formula, symmetry, system, functional, remark, result
YSi₃N₅, "P2₁2₁2₁, #19", "nitrogen vacancy, on the 4a site, fractional coordinates 0.18, 0.7, 0.7", r2SCAN with HSE06 band edges, further charges may be stable, transition level above valence band (+3/+1) 1.22 eV; transition level below conduction band (+3/+1) 3.92 eV; transition level above valence band (+1/-1) 3.62 eV; transition level below conduction band (+1/-1) 1.52 eV; transition level above valence band (-1/-2) 4.84 eV; transition level below conduction band (-1/-2) 0.31 eV
cubic Y₃KF₁₀, -, "fluorine vacancy, Wyckoff position 48h (0, 0.17, 0.17)", HSE, further charges may be stable, transition level above valence band (+1/0) 7.54 eV; transition level below conduction band (+1/0) 1.63 eV; transition level above valence band (0/-1) 8.23 eV; transition level below conduction band (0/-1) 0.93 eV
perovskite KMgF3, Pm-3m, O on F's site, HSE, -, transition level above valence band (+1/0) 1.56 eV; transition level below conduction band (+1/0) 8.05 eV; transition level above valence band (0/-1) 5.02 eV; transition level below conduction band (0/-1) 4.59 eV
Zn₄Cu₂Sr₉O₁₄, "C2/m, #12", "strontium on the zinc site, 4i site at (0.4, 0, 0.46)", HSE, -, transition level above valence band (+1/0) 0.49 eV; transition level below conduction band (+1/0) 3.14 eV
monoclinic As₂Se₃, -, ruthenium interstitial, DD-RSH-CAM, -, transition level above valence band (+2/+1) 1.03 eV; transition level below conduction band (+2/+1) 1.21 eV; transition level above valence band (-1/-2) 1.54 eV; transition level below conduction band (-1/-2) 0.70 eV
CdCu₂GeSeS₃, "Cm, #8", lithium substituting for cadmium, r2SCAN with HSE06 band edges, -, transition level above valence band (0/-1) 0.07 eV; transition level below conduction band (0/-1) 1.34 eV
ordered CdSnSb₀.₅P₁.₅, "C2, #5", tin on the cadmium site, HSE, further charges may be stable, transition level above valence band (+2/+1) 0.77 eV; transition level below conduction band (+2/+1) 0.03 eV; transition level above valence band (+1/0) 0.80 eV; transition level below conduction band (+1/0) 0.00 eV
rutile GeO₂, -, germanium vacancy, PBE0, the host may rearrange around v_Ge(-1); v_Ge can rearrange into a lower defect, transition level above valence band (-1/-2) 2.14 eV
orthorhombic ScLaO₃, -, hydrogen interstitial, HSE, -, transition level above valence band (+1/-1) 4.06 eV; transition level below conduction band (+1/-1) 1.78 eV
Be2Si2AsP3, C2, C on As's site, HSE, -, transition level above valence band (0/-1) 0.06 eV; transition level below conduction band (0/-1) 1.62 eV
SnMgN₂, "I-42d, #122", aluminum substituting for magnesium, HSE, -, transition level above valence band (+1/0) 2.15 eV; transition level below conduction band (+1/0) 0.03 eV
Bi₂O₂S, "Pnnm, #58", oxygen vacancy, DD-RSH-CAM, further charges may be stable, transition level above valence band (+2/+1) 1.58 eV; transition level below conduction band (+2/+1) 0.00 eV; transition level above valence band (+1/0) 1.57 eV; transition level below conduction band (+1/0) 0.00 eV